DFT results

Ce2CoGe (Pmmn), (001) surface by RPBE → adsorption energy of N by RPBE -0.67 eV